Simulation summary

Q: What does r2SCAN give for Mn2Ba2O5 (space group C2)?
A: The mass per unit volume is 5.97 g/cm3, the energy relative to competing phases is 15 meV per atom and the cohesion energy is 5.32 eV per atom.

Q: What does r2SCAN give for Ge2WO5 (space group P-1)?
A: The computed minimum direct band gap is 0.80 eV.

Task: estimate the r²SCAN+rVV10 result for PtVSbS6 (space group P2/m).
Answer: computed minimum direct band gap 0.66 eV

Task: estimate the r2SCAN result for half-Heusler NiMnAs.
Answer: mass per unit volume 7.10 g/cm3, cohesion energy 4.00 eV per atom and D(E_F) 0.29 per eV per atom

Task: estimate the r2SCAN result for the (211) surface of Nb4BeSi (space group P4/mcc).
Answer: surface energy per unit area 2.67 J/m^2

Q: What does r²SCAN+U give for W2Cr2NaOF11 (space group C2)?
A: The bulk modulus K is 48 GPa.

Task: estimate the r²SCAN+U result for Cu3O2(O2) (space group P-1).
Answer: bulk modulus K 120 GPa

Task: estimate the r2SCAN result for Tc2MoBa3O9 (space group P6_3/mmc).
Answer: maximum on-site magnetic moment 1.32 μ_B, magnetisation μ_0M 0.00 T and absolute value of the spin polarization at E_F 0.00 %

Task: estimate the r2SCAN result for OsFe4 (space group I4/mmm).
Answer: total magnetic moment per atom 0.00 μB per atom

Task: estimate the r²SCAN+rVV10 result for Mn2N3H5 (space group P-1).
Answer: average volume per atom 8.2 Å³ per atom

Task: estimate the r2SCAN result for CuRuFeMnTi2 (space group P4mm) (remark: the magnetic order is undecided).
Answer: maximum on-site magnetic moment 3.64 μ_B, magnetisation μ_0M 0.00 T, absolute value of the spin polarization at E_F 0.00 % and energy of the lowest non-ferromagnetic order relative to the ferromagnetic state -120.2 meV per magnetic atom

Task: estimate the r2SCAN result for pyrite-type SiN2.
Answer: formation energy -0.62 eV per atom